Calculated properties

r²SCAN+rVV10 gives a surface Si atom (bonded to 3 N, and to F of the adsorbate; 0.4 Å below the adsorbate-free surface's top heavy atom; one of 2 alike) beside reacted SiF4 (split into F3Si (on N and Si) and F (on Si)) on bare β-Si3N4(0001) (coverage 0.67 per nm²) (remark: the surface is metastable, as it has a lower form; other products may be lower) a min. Si-N bond distance of 1.60 Å, a longest Si–N bond length of 1.76 Å and a substrate–adsorbate bond distance d(Si–F) of 1.84 Å.